Calculated properties

We ran vdW-DF-cx on magnesium tetrahydridoborate in P-3m1, No. 164 and found that its formation energy is -0.09 eV/atom. When ZnPt(CN)3 in C2/m, No. 12 is calculated with DFT-r2SCAN, the formation energy is 0.12 eV/atom. When NaLuO2 in C2/c, No. 15 is calculated with r2SCAN+rVV10, the formation energy is -3.11 eV/atom. When CoMnS2 in Pmc21 is calculated with r2SCAN+rVV10, the formation energy is -0.77 eV/atom.